When Ho3Pd7Si4 in C2/m is calculated with r2SCAN, the shear modulus is 59 GPa and the Young's modulus is 156 GPa.
We ran r2SCAN on dilute-limit Cu incorporation in Mo2Ta in Fmmm and found that its heat of solution of Cu is 1.25 eV, its heat of solution of Cu at saturation is 1.25 eV, its change of volume by one atom of Cu is -4.4 Å³ and its excess of the heat at saturation over that from the element is 0.00 eV.
We ran r2SCAN+rVV10 on MgBe2Te3 in Cmc21 and found that its mean surface energy of the equilibrium shape is 0.524 J/m², its share of the equilibrium shape on its main form of face is 25 %, its flatness of the equilibrium shape is 1.04 and its formation energy of a 5 nm particle is -0.506 eV per atom.
We ran RPBE on a (-121) slab of Cu7Ni4Li in P-1 (without spin polarization) and found that its surface energy is 1.26 J/m².
When a (001) slab of La3O3Se in C2/m is calculated with r2SCAN (remark: may be polar), the surface energy is 0.59 J/m².
We ran r2SCAN on Ti2CrLiN4 in Imma and found that its largest atomic moment is 2.22 μB, its magnetisation is 0.00 T, its size of the spin polarisation at Fermi level is 0.00 % and its lead of parallel spins over the best other order is -169 meV per magnetic atom.
When Ca2SrP2 in P-3m1 is calculated with an optimally tuned hybrid (PBE-based), the tuned share of exact exchange at short range is 27.7 % and the spread of the Wannier function that it's tuned on is 3.17 Å².
When InCu2Sc6 in Immm is calculated with r2SCAN, the shear modulus is 32 GPa and the Young's modulus is 83 GPa.
When a (111) slab of CuNd2Ge3 in Fmmm is calculated with r2SCAN, the surface energy is 0.93 J/m².
We ran the study of adsorption in HSE06+D4 (starting from r2SCAN's structures) on a (11-1) slab of Ru2MgLa2 in C2/c and found that its adsorption energy of H by HSE06+D4 is -1.27 eV.
When InBi3O6 in Cmc21 is calculated with HSE06, the net moment is 0.00 μB per atom.
When PdLaSb2 in P4/nmm is calculated with r2SCAN+rVV10, the density is 7.93 g/cm³, the energy above competing phases is 8 meV/atom, the cohesive energy is 4.56 eV/atom and the states at Fermi level is 0.68 per eV per atom.
We ran r2SCAN+U+rVV10 on molybdenum trichloride in P-31c and found that its energy of formation is -1.31 eV per atom. In experiments on MoCl3 (monoclinic), the formation enthalpy is -393 kJ/mol (298 K).
When NiSmSb2 in P4/nmm is calculated with r2SCAN, the energy of formation is -0.80 eV per atom.
When Cd5OS4 in I-4 is calculated with HSE06, the calculated least direct gap is 1.72 eV, the calculated band gap with spin-orbit coupling is 1.70 eV, the density is 5.04 g/cm³ and the energy above competing phases is 30 meV/atom.
We ran r2SCAN on dilute-limit Ni incorporation in Hf5Si4 in P41212 and found that its heat of solution of Ni on Si's site is 0.54 eV, its heat of solution of Ni on Si's site at saturation is 1.62 eV and its change of volume by one atom of Ni on Si's site is -0.1 Å³.
We ran r2SCAN on ordered GdGa0.125Al0.875O3 in P-1 and found that its volume is 10.5 Å³ per atom.
When Co3Mn4 in I4/mmm is calculated with r2SCAN, the net moment is 0.00 μB per atom.
We ran the study of a defect (r2SCAN, against HSE06's band edges) on a Mg interstitial defect in Ga2Sr2O5 in Pbca and found that its defect's formation energy in mid-gap, under the growth that favours it is 0.53 eV and its interstitial's formation energy in mid-gap, from its element is -1.63 eV.
We ran r2SCAN on a (001) slab of Ru2KP2 in I4/mmm (slab: large) and found that its adsorption energy of H2O by r2SCAN is -0.68 eV, its adsorption energy of NH3 by r2SCAN is -0.40 eV and its adsorption energy of H2O less that of NH3 by r2SCAN is -0.283 eV.
When a (001) slab of AgPt5As in P4/mmm is calculated with RPA, on RPBE's structures, the adsorption energy of H in the RPA is -0.50 eV, the adsorption energy of CO in the RPA is -1.36 eV and the adsorption energy of H less that of CO in the RPA is 0.86 eV.
When W2FeLi4SbO12 in P1 is calculated with r2SCAN+U, the energy of formation is -2.12 eV per atom.
When Cd16Hg8Mg8TeSe31 in Cm is calculated with HSEsol, the calculated band gap is 1.50 eV.
When a (010) slab of Ti3CSe in Cmcm is calculated with r2SCAN (remark: on the first side of (010), with the saddle 0.35 eV below the gas), the barrier to splitting gaseous H2 in r2SCAN is 0 eV.